PBE run on B6 Ho1 V2 [P6/mmm] (remark: 4f moments left out) finished: net moment = 0.0 μB/atom
r2SCAN run on Bi1 K1 O2 [C2/c] finished: net moment = 0.0 μB/atom
r2SCAN+rVV10 run on Ta2NbCl7 [I4/mmm] finished: net moment = 0.0 μB/atom
r2SCAN run on Eu1 Na1 Nb1 O5 Rb1 [P4/nmm] finished: net moment = 0.0 μB/atom
r2SCAN+rVV10 run on As1 Cs1 Mg1 [P4/nmm] finished: net moment = 0.0 μB/atom
r2SCAN run on Rb1 Sn1 [P4₂/n] finished: net moment = 0.0 μB/atom
r2SCAN run on Fe2 Ir1 [P4/nmm] finished: net moment = 2.3 μB/atom
r2SCAN run on Gd2 Pb1 Se4 [Fd-3m] finished: net moment = 0.0 μB/atom
r2SCAN+U run on Cl2 Cr1 [R-3] finished: net moment = 0.0 μB/atom
r2SCAN run on Al1 Co1 Lu1 [P3m1] finished: net moment = 0.4 μB/atom
PBE run on Ge1 Ir2 Lu1 Si1 [P4/nmm] finished: net moment = 0.0 μB/atom
r2SCAN+U run on CoF3 [I4/mmm] finished: net moment = 0.0 μB/atom
r2SCAN+U run on LaAc3Fe4O12 [P42/mmc] finished: net moment = 0.0 μB/atom
r2SCAN run on La1 Li1 Mg2 [Fm-3m] finished: net moment = 0.0 μB/atom
r2SCAN run on BaCr2OS2 [P4/mmm] finished: net moment = 0.0 μB/atom
r2SCAN run on Co1 Fe1 O4 V1 [Imma] finished: net moment = 0.0 μB/atom
r2SCANh run on tetragonal Na₃SbS₄ [P-42₁c] finished: net moment = 0.0 μB/atom
r2SCAN+rVV10 run on As3 Ca1 Co3 Cu2 [Cmcm] finished: net moment = 0.0 μB/atom
PBE run on As2 La1 Sc1 [R-3m] finished: net moment = 0.0 μB/atom
PBE run on Fe2 H2 Tb1 [I-4] (remark: 4f moments left out) finished: net moment = 0.7 μB/atom
r2SCAN run on K1 Te1 [P6₃/mmc] finished: net moment = 0.0 μB/atom
r2SCAN run on Ru2 Zr1 [P6₃/mmc] finished: net moment = 0.0 μB/atom
r2SCAN+rVV10 run on Cd1 Rb1 Sb2 Zn1 [Cmme] finished: net moment = 0.0 μB/atom
r2SCAN run on Ag1 Ba2 O4 [I4/mmm] finished: net moment = 0.0 μB/atom
PBE run on B2 ScAu finished: net moment = 0.0 μB/atom
r2SCAN+rVV10 run on Be1 Cs2 O4 Si1 [Cmc2₁] finished: net moment = 0.0 μB/atom
r2SCAN+rVV10 run on Cs4 Fe1 I2 Se2 [Immm] finished: net moment = 0.0 μB/atom
PBE run on C3 Os1 Ta4 [P6₃/mmc] finished: net moment = 0.0 μB/atom
r2SCAN run on O9 P2 Th2 [C2/m] finished: net moment = 0.0 μB/atom
r2SCAN run on Ba2BiSbO6 [C2/m] finished: net moment = 0.0 μB/atom
PBE run on La1 Rh2 Sn1 [Cmcm] finished: net moment = 0.0 μB/atom
r2SCAN+rVV10 run on HgF [I4/mmm] finished: net moment = 0.0 μB/atom